When V_O with 2 added H near the a-HfO₂/a-SiO₂ interface (2.7 Å into the amorphous HfO2 from interface 1) is calculated with DFT (r2SCAN) (remark: one site in one model; the glass itself may hold the carrier; the same calculation in HSE06 missed its lab check), the Fermi level above the amorphous HfO₂ VBM at which charge states 0 and -2 have equal formation energy is 4.07 eV. When hydrogen interstitial close to the amorphous HfO₂/amorphous Al₂O₃ interface (1.9 Å into the amorphous Al2O3 from interface 1, bonded to 1 O at charge +1, bonded to 2 Al at charge -1) is calculated with hybrid DFT (HSE06) (remark: one site in one model; not converged with the cell's size; this method missed its lab check), the Fermi level above the amorphous HfO₂ VBM at which charge states +1 and -1 have equal formation energy is 3.93 eV, the EC − Et (+1/-1, a-HfO₂) is 1.62 eV, the Fermi level above the amorphous Al₂O₃ VBM at which charge states +1 and -1 have equal formation energy is 4.01 eV and the EC − Et (+1/-1, a-Al₂O₃) is 1.42 eV.